First-principles data

With HSE06, we obtain for an O vacancy holding one H (charge 0; as H on metal; the missing O was bonded to 2 In and 1 Zn; nearest metals In at 1.9 Å, In at 2.2 Å, Zn at 2.4 Å, Ga at 3.4 Å and Ga at 3.6 Å) in amorphous InGaZnO4 (a-InGaZnO4) (remark: not checked against measurements; a learned potential made the glass; it may ionize in a larger cell) an excess energy over the mean of the next higher and next lower charge states (positive means never the ground state) of 0.28 eV.